Calculated properties

θ-Al2O3 (space group C2/m), complex of a Mg substitutional on Al and a Ga substitutional on Al, charge 0, spin 1/2, on the Al site with 4 O at a mean 1.77 Å and the Al site with 6 O at a mean 1.93 Å, about C1 symmetry, nucleus: Mg with 6 O at 1.96 to 2.13 Å, part of the defect, 2.13 Å from the atom with the most spin
functional: DD-PBE0 on HSE06 geometries
remark: HSE06, which gave the structure, may spread the hole too far
²⁵Mg quadrupolar coupling constant CQ: 8.93 MHz
Voronoi spin population of the atom: -0.003 electrons

cubic C (space group Fd-3m), complex of a C vacancy and a substitutional Mg impurity, charge -2, spin 1, about D3d symmetry, nucleus: Mg with 6 C at 2.06 to 2.07 Å, part of the defect, 2.06 Å from the atom with the most spin
functional: DD-PBE0 on HSE06 geometries
²⁵Mg quadrupolar coupling constant CQ: -8.76 MHz
Voronoi spin population of the atom: 0.052 electrons

rock-salt MgO, complex of a Na substitutional on Mg and a Li substitutional on Mg, charge -1, spin 1/2, about Cs symmetry, nucleus: Mg with 6 O at 2.03 to 2.14 Å, 2.03 Å from the atom with the most spin
functional: HSE06
remark: HSE06, which gave the structure, may spread the hole too far
²⁵Mg quadrupolar coupling constant CQ: 2.12 MHz
asymmetry parameter η: 0.85
Voronoi spin population of the atom: -0.004 electrons
s contribution to the site's PAW-sphere spin magnetisation: -0.002 electrons
atomic p spin population ρp (PAW sphere): -0.001 electrons

monoclinic HfO2 (space group P21/c), Mg on Hf's site next to Y on Hf's site, charge 0, spin 1/2, about C1 symmetry, nucleus: Mg with 6 O at 1.98 to 2.30 Å, part of the defect, 2.3 Å from the atom with the most spin
functional: HSE06
remark: the sign means little, as η is near 1
²⁵Mg quadrupolar coupling constant CQ: -4.94 MHz
asymmetry parameter η: 0.97